First-principles data

With ωB97X-D3(BJ), we obtain for the gas-phase insertion ScCp2Cl + SiCl2 → Sc(SiCl3)Cp2 a length of the reacting Sc–Cl bond in the first reactant of 2.37 Å, a Mayer bond order (MBO) of the reactive Sc–Cl bond in the first reactant of 1.00 and a Hirshfeld atomic charge on scandium in reactant 1 of 0.44 e. With ωB97X-D3(BJ), we obtain for the gas-phase ligand exchange Sc(MeCp)3 + AlCl3 → Sc(MeCp)2Cl + Al(MeCp)Cl2 a d(Sc–Cl) of the new bond in the first product of 2.37 Å, a MBO(Sc–Cl) for the new bond in the first product of 0.97, a net atomic charge of Sc in the first product by Hirshfeld partitioning of 0.43 e, a new Al–C bond length in the second product of 2.19 Å, a Mayer bond order of the second product's new aluminum–carbon bond of 2.15 and a q_Hirshfeld(Al) in product 2 of 0.46 e.